Computed values

monoclinic Ga1 In3 Te4 [Pm], 2D sheet, 3-layer by PBE+D3(BJ) -> hole effective mass (harmonic mean over directions) 0.859 m₀
orthorhombic Mo1 Nb1 [Cmmm], neutral molybdenum vacancy, in the molybdenum-rich limit, using a cell of 32 atoms by DFT-PBE -> E_f 3.68 eV
zircon-type LuPO4 [I41/amd], neutral Lu vacancy, 36-atom cell, from the pure elements by DFT-PBEsol -> E_f 15.35 eV
rock-salt lead(II) telluride(001) slab, film 19.7 angstroms in thickness by DFT (r2SCAN) -> CBM depth below vacuum 3.50 eV; vs lab value: PbTe (Fm-3m): electron affinity = 4.7 eV
monoclinic Mo1 Se1 Te1 [Cm] by PBE+D3(BJ) (remark: doubtful) -> conduction-band effective mass 0.54 m₀
orthorhombic gallium orthoniobate (GaNbO4) [Pmc2_1] by DFT-PBEsol -> cell parameter a 3.512 Å, lattice parameter b 9.708 Å
orthorhombic Cl1 Cu1 Ga1 P1 [I2_12_12_1] by DFT-PBEsol -> isotropic shear modulus μ (Hill approximation) 24.60 GPa, Hill-averaged Young's modulus 63.26 GPa
trigonal Al3 Pt2 [P-3m1], neutral aluminum vacancy (6-fold site), 30-atom supercell by TPSS -> average DOS within approximately ±0.4 eV of the Fermi level 0.226 states/eV per atom
trigonal Te [P3221], I substituting for Te, 1 in 27 by PBE+D3(BJ) (remark: doubtful) -> ΔE_sub -0.05 eV
orthorhombic Mo1 Nb2 S8 W1 [Pmm2], bismuth incorporated on the niobium sublattice (site 1 of 2), x_Bi = 12.5% by r2SCAN+D3(BJ) -> average DOS within approximately ±0.4 eV of the Fermi level 0.355 states/eV per atom
CuPt-ordered InGaSb2 [R3m], Pb substituting for In, 1 in 7 by PET-OMAD-S (machine-learned potential) -> ΔE_sub 0.70 eV
trigonal Hg2 S2 Se1 Zn1(11-20) slab [P3m1], film 8.3 angstroms in thickness by HSE06+D4 -> computed minimum vertical band gap 1.782 eV